DFT-r2SCAN predicts that an O atom (bonded to 2 Ga and 1 Zn; 3.74 Å from the defect) at interstitial H (charge -1; as a hydroxyl; nearest metals Zn at 2.5 Å, In at 2.7 Å, In at 2.7 Å, Ga at 2.9 Å and Ga at 3.6 Å) in amorphous InGaZnO4 of low density (4.75 g/cm³) (remark: such values missed their lab check; a learned potential made the glass; it may ionize in a larger cell; metals trap two of the electrons, and in HSE06 such forms are almost never as stable as charge +1) has an oxygen-17 quadrupolar coupling C_Q of 4.11 MHz and an electric-field-gradient (EFG) asymmetry η of 0.47.